Cu2InGaO4 [Pmma, #51], neutral vacant Cu site (Va_Cu) (site 2 of 2), 32-atom cell; r2SCAN+D3(BJ)-ATM; total spin magnetic moment of the cell 1 μB; largest single-site spin moment (m_max) 0.170 μB
HfTi3O8 [C222, #21], neutral vacant Ti site (Va_Ti) (site 2 of 2), 36-atom cell; DFT-PBEsol (remark: doubtful); total spin magnetic moment of the cell 4 μB; largest single-site spin moment (m_max) 0.924 μB
sodium trivanadate [P21/m, #11], Hf on the vanadium site (Hf_V) (5-fold site), 8.33% Hf; DFT-PBEsol; total spin magnetic moment of the cell 1 μB; largest single-site spin moment (m_max) 0.380 μB
LuScSi2O7 [C2, #5], N on the O site (N_O) (site 3 of 4), 1 in 21; RPBE; total spin magnetic moment of the cell 1 μB; largest single-site spin moment (m_max) 0.764 μB
calcite-type gallium borate, Zn on the Ga site (Zn_Ga), 1 in 8; DFT-PBEsol (remark: doubtful); total spin magnetic moment of the cell 0.467 μB; largest single-site spin moment (m_max) 0.038 μB
Si3Ge3N8 [Pm], Sb substituting for Ge (site 1 of 3), 1 in 6; DFT-PBEsol (remark: doubtful); total spin magnetic moment of the cell 0.499 μB; largest single-site spin moment (m_max) 0.101 μB
Li5TiP3 [P-1], neutral Li interstitial, 36-atom cell; hybrid DFT (HSE06) (remark: doubtful); total spin magnetic moment of the cell 0.000 μB; largest single-site spin moment (m_max) 0.000 μB
Zr3Si3N8 [R3], neutral N vacancy (next to 3 Si), 28-atom cell; DFT-PBEsol; total spin magnetic moment of the cell 0.998 μB; largest single-site spin moment (m_max) 0.071 μB